{"formula": "hexagonal Co (cobalt metal)", "sg": "No. 194", "case": "brittle cleavage along a (0001) sheet of Mo solutes occupying Co lattice sites, 4.78 Mo atoms/nm² (1 per 4 primitive surface cells), charge-neutral supercell, cleaved between atomic layers 1.98 Å apart", "xc": "r2SCAN on rescaled PBEsol geometries", "remark": "the same calculation in PBEsol missed its lab check", "change in the relaxed work of separation per Mo atom (its segregation energy from the crystal to the new surface, negative if it embrittles) [eV]": 0.04, "relative change in the relaxed work of separation (from the pure crystal's) [%]": 0.7}